Computed values

Calculations on a regular C-C bond with added O near the interface of SiO2 on the polar faces of 4H-SiC (model 4) (d = 1.1 Å into 4H-SiC, interface 1: SiO2/Si-face 4H-SiC(0001)) with HISS (remark: one site in one model; the defect moves or rebonds away from this site; the passivant doesn't stay bonded at the defect; includes a wider rearrangement of the stack; not checked against measurements) yield a binding energy (positive if bound) relative to a free O atom (charge +2 before and after) of 5.94 eV, a binding energy (positive if bound) relative to a free O atom (charge +1 before and after) of 6.01 eV and a binding energy (positive if bound) relative to a free O atom (Fermi level at the VBM of 4H-SiC) of 5.94 eV.